sapphire (Al₂O₃), Moᵢ center, charge +2, spin 1, about S6 symmetry, nucleus: Mo with 6 O at 2.07 Å and 2 Al at 2.30 Å, part of the defect and with the most spin by PBEsol on HSE06 geometries (remark: transition-metal guests' couplings missed their lab check; the orbital term is left out, and may be large) → isotropic ⁹⁵Mo hyperfine coupling a 72.7 MHz, axial ⁹⁵Mo hyperfine coupling b (A∥ = a + 2b) 11.7 MHz
pristine (0001) facet of h-La₂O₃, reaction La* + 3 HCl(g) + NH3(g) → La vacancy holding 3 H + LaCl3(NH3)(g) at a top La atom (originally bonded to 6 O), 1.20 nm² supercell by ωB97M-V//r²SCAN+rVV10 (remark: not checked against measurements; the last uptake includes an O atom's return to its site) → overall reaction energy per atom removed -2.20 eV